First-principles data

[r²SCAN] In2TiO5 in No. 62, no spin: formation energy = -2.40 eV/atom
[r2SCAN+rVV10] Ti2ZnN in No. 63: shear modulus = 114 GPa, Young's modulus = 280 GPa
[r²SCAN] ScPdSn in No. 189: bulk modulus = 114 GPa
[r²SCAN] NiVO4 in Cmcm: volume = 11.0 Å³/atom
[r²SCAN] Ba2MgSn6 in No. 164: volume = 30.4 Å³/atom
[r²SCAN] MgCd2S3 in Cmc21, (110) surface: surface energy = 0.49 J/m2
[r²SCAN] Mg2GaAsN4 (010) surface in No. 31: ionization energy = 4.73 eV
[r2SCAN+rVV10] NpPt4Ag in No. 216: formation energy = -0.65 eV/atom
[linear response in r2SCAN] Sc2O in No. 141: electron-phonon coupling λ = 0.27
[r²SCAN] Sc5O2 (22-1) surface in No. 15: work function = 3.33 eV
[r2SCAN+rVV10] CuMnInSe3 in P-4: density = 5.36 g/cm³, energy above competing phases = 12 meV/atom, cohesive energy = 3.71 eV/atom
[r2SCAN+rVV10] ThRh2In2 (021) surface in No. 36: surface energy = 1.37 J/m2
[r2SCAN+rVV10] HgZn2Se3 in No. 9: density = 6.44 g/cm³, energy above competing phases = 15 meV/atom, cohesive energy = 2.64 eV/atom
[rev-vdW-DF2] MgCN2 in No. 166: theoretical band gap = 3.69 eV
[r²SCAN] Hf3InC2 MAX phase: volume = 15.9 Å³/atom
[r²SCAN] Ta3N (10-10) surface in No. 182: work function = 3.54 eV
[r²SCAN] PaPb3 (221) surface in No. 221: surface energy = 0.71 J/m2
[r²SCAN] TiTcSn4 in I4/mcm, (103) surface: surface energy = 1.01 J/m2
[HSE06] stillwellite-(Ce) (CeSiBO5) (remark: the magnetic order is undecided): largest atomic moment = 0.95 μB, magnetisation = 0.13 T
[r²SCAN] PbOsO3 in No. 227: density = 10.70 g/cm³, energy above competing phases = 71 meV/atom, cohesive energy = 5.02 eV/atom, states at Fermi level = 0.47 per eV per atom
[r²SCAN] PbTi2O6 (310) surface in No. 60: surface energy = 1.06 J/m2
[r²SCAN] Y2Ni4AlSi3 in No. 115: density = 5.81 g/cm³, energy above competing phases = -11 meV/atom, cohesive energy = 5.27 eV/atom, states at Fermi level = 0.54 per eV per atom
[r2SCAN+rVV10] chalcopyrite ZnSiAs2 in I-42d: largest acousto-optic figure of merit for longitudinal sound = 43.10 10⁻¹⁵ s³/kg, largest Brillouin figure n⁷p²/ρv = 183.2 10⁻⁹ m² s/kg, change of the mean refractive index with pressure = -12.59 10⁻³ per GPa, largest stress-optic coefficient = 29.9 per TPa
[Boltzmann equation in the hybrid HSE06] CrVO4-type VPO4 in Cmcm (remark: without scattering by spins): ratio of the best direction's lattice thermal conductivity to the worst's at 300 K by the Boltzmann equation in HSE06 = 1.34, lattice thermal conductivity in its worst direction at 300 K by the Boltzmann equation in HSE06 = 18.94 W/(m K), mean lattice thermal conductivity at 300 K by the Boltzmann equation in HSE06 = 21.28 W/(m K), mean lattice thermal conductivity in HSE06 at 300 K in grains of 50 nm = 10.2 W/(m K)